First-principles data

| crystal | theory | remark | energy of the sextet relative to the quartet [kJ/mol] | relative energy of the broken-symmetry doublet (quartet = 0) [kJ mol⁻¹] |
|---|---|---|---|---|
| gaseous RuF | ωB97M-V//PBE0-D3(BJ) | spin-orbit coupling is treated only roughly | 54.6 | 57.1 |